Calculated properties

* CH3CH(CH3)O adsorbed on Co(0001): rev-vdW-DF2 minimum adsorbate–surface O–Co distance 1.98 Å, carbon–carbon bond length in the adsorbate 1.52 Å, carbon–oxygen bond length in the adsorbate 1.46 Å